DFT results

Q: What does rev-vdW-DF2 with HSE06 band edges give for Hf-site As (AsHf) in ordered Hf0.5Zr0.5O2 (Cmmm) (with the pure elements as reservoirs) (remark: not checked against measurements)?
A: The E_form (E_F at midgap) is 7.68 eV and the equilibrium charge state for a mid-gap Fermi level is -1 e.

Q: What does rev-vdW-DF2 with HSE06 band edges give for Si-site Al (AlSi) in α-Si3N4 (P31c) (on the 6c site with 4 N neighbours at a mean 1.73 Å, with the pure elements as reservoirs) (remark: not checked against measurements)?
A: The E_form (E_F at midgap) is -0.55 eV and the equilibrium charge state for a mid-gap Fermi level is -1 e.